First-principles data

C$_{22}$H$_{24}$CuN$_{14}$O$_{6}$ (P$\bar{1}$, triclinic)
functional: r²SCAN+rVV10
effective density of states in the valence band at 300 K: 8.7e+20 per cm³
ΔE to next VB (same spin): 0.42 eV
absolute energy difference between the majority- and minority-spin VBMs: 0.41 eV

Np$_{2}$O$_{5}$ (P2/c, monoclinic)
functional: r²SCAN+U
average atomic basin volume of neptunium from Bader analysis: 15.9 Å³
average atomic basin volume of oxygen from Bader analysis: 16.4 Å³

Zr$_{5}$CuBi$_{3}$ (P6$_{3}$/mcm, hexagonal)
functional: r²SCAN
per-atom electron population of the occupied Bi(6p) states: 3.5
Bi 6p-band center vs. E$_{F}$ (occupied states): -3.63 eV

LiCr2PaO8 (I-4m2)
functional: r²SCAN
max. atomic-sphere spin moment m$_{s}$: 1.38 μ_B

Sc2Hf2Ag (I4/mmm)
functional: r²SCAN
Sc 3d partial density of states at the Fermi level per eV per Sc atom: 1.07
Hf 5d partial density of states at the Fermi level per eV per Hf atom: 0.83
Ag 4d partial density of states at the Fermi level per eV per Ag atom: 0.041

Fe$_{3}$PtP$_{4}$ (Pm, monoclinic)
functional: r²SCAN
elastic constant C$_{44}$: 123 GPa
elastic constant C$_{55}$: 110 GPa
elastic constant C$_{66}$: 83.0 GPa
elastic constant C$_{15}$: 2.4 GPa
elastic constant C$_{25}$: -1.5 GPa
elastic constant C$_{35}$: 8.5 GPa

Hf$_{2}$Nb$_{2}$Al$_{3}$ (P6/mmm, hexagonal)
functional: r²SCAN
L* value: 83
redness (a*): -3
CIELAB b*: 5
chroma (C*$_{ab}$): 6

CaMg30CoO32 (P4/mmm)
functional: r²SCAN+U
principal component of the electric field gradient at the calcium site: 0.05 ×10²¹ V/m²
asymmetry parameter η of the Ca EFG tensor: 0.06
magnitude of the Ca quadrupole coupling constant: 0.050 MHz
highest zero-field quadrupole resonance frequency of the Ca nuclei: 0.011 MHz
principal component of the electric field gradient at the cobalt site: 10.7 ×10²¹ V/m²
asymmetry parameter η of the Co EFG tensor: 0.08

Sc$_{2}$Cu$_{4}$Zn$_{5}$ (Fmmm, orthorhombic)
functional: r²SCAN
real part of the relative permittivity at 633 nm: -10
ε$_{2}$ at 633 nm: 19

C$_{13}$H$_{8}$F$_{2}$O (C2/c, monoclinic)
functional: r²SCAN+rVV10
energy above the hull (EAH): 250 meV atom⁻¹
E$_{coh}$: 5.38 eV atom⁻¹
ρ: 1.52 g/cm^3

TiPd$_{5}$Au$_{2}$ (I4/mmm, tetragonal)
functional: r²SCAN
DOS(E$_{F}$) (with SOC): 0.43 per eV per atom

DyAl (Pbcm, orthorhombic)
functional: r²SCAN
elastic constant C$_{11}$: 140 GPa
elastic constant C$_{12}$: 39.7 GPa
elastic constant C$_{13}$: 26.5 GPa
elastic constant C$_{22}$: 141 GPa
elastic constant C$_{23}$: 35.7 GPa
elastic constant C$_{33}$: 136 GPa

Ba$_{4}$YRe$_{2}$O$_{12}$ (R$\bar{3}$m, rhombohedral)
functional: r²SCAN
μ$_{0M}$: 0.042 T
spin polarization ratio at the Fermi level: 96 %

YSc$_{12}$In$_{3}$ (P4/mmm, tetragonal)
functional: r²SCAN
per-atom electron population of the occupied In(5p) states: 2.9
In 5p-band center vs. E$_{F}$ (occupied states): -1.91 eV

NbPOCl$_{8}$ (Pnma, orthorhombic)
functional: r²SCAN+rVV10
hole eff. mass (b direction): 5.2 m_0

ZnSiP (C2/m, monoclinic)
functional: r²SCAN
average atomic basin volume of zinc from Bader analysis: 14.5 Å³
average atomic basin volume of silicon from Bader analysis: 18.0 Å³
average atomic basin volume of phosphorus from Bader analysis: 24.8 Å³

CaIn$_{2}$HfO$_{6}$ (R3, rhombohedral)
functional: r²SCAN shifted to the HSE06 gap
ordinary refractive index at 589 nm: 2.01
n (E ∥ c, λ = 589 nm): 1.97

Ni$_{2}$InAs (Pbcm, orthorhombic)
functional: r²SCAN
G-modulus: 42.9 GPa
Young's modulus E: 116 GPa
transverse contraction ratio: 0.35
ρ: 8.29 g/cm^3
B: 130 GPa
universal anisotropy index (5G_V/G$_{R}$ + K$_{V}$/K$_{R}$ − 6): 1.3

V3As2O9 (P4bm)
functional: r²SCAN+U+rVV10
electron density-of-states effective mass: 8.4 m_0
effective density of states in the conduction band at 300 K: 6.1e+20 per cm³
CB1–CB2 separation within the CBM spin channel: 0.00 eV
hole effective mass m$_{h}$*: 16 m_0
valence-band density-of-states effective mass: 13 m_0
effective density of states in the valence band at 300 K: 1.2e+21 per cm³

RbLiCoCl$_{4}$ (P2$_{1}$/m, monoclinic)
functional: r²SCAN+U+rVV10
magnitude of the Li quadrupole coupling constant: 0.015 MHz
highest zero-field quadrupole resonance frequency of the Li nuclei: 0.009 MHz
principal component of the electric field gradient at the cobalt site: 1.16 ×10²¹ V/m²
asymmetry parameter η of the Co EFG tensor: 0.79
magnitude of the Co quadrupole coupling constant: 11.8 MHz
highest zero-field quadrupole resonance frequency of the Co nuclei: 2.36 MHz

CsTl$_{2}$CuCl$_{5}$ (I4/mcm, tetragonal)
functional: r²SCAN+rVV10
net magnetic moment μ: 0.00 μ_B/atom

Ta$_{4}$GaSiC$_{2}$ (P$\bar{6}$m2, hexagonal)
functional: r²SCAN
plasma frequency ω$_{p}$: 4.31 eV
RMS Fermi velocity: 5.52 ×10⁵ m/s
bulk resistivity × electron mean free path: 16.0 ×10⁻¹⁶ Ω m²
minimum plasma frequency: 2.89 eV
maximum plasma frequency: 4.87 eV
product of bulk resistivity and mean free path (ρ$_{0λ}$) along the optimal axis: 12.6 ×10⁻¹⁶ Ω m²

BaPd6Au6 (Immm)
functional: r²SCAN
mean imaginary part of the interband dielectric function from 800 to 2500 nm: 36

C$_{6}$H$_{11}$NO$_{4}$ (C2, monoclinic)
functional: r²SCAN+rVV10
K$_{0}$: 18 GPa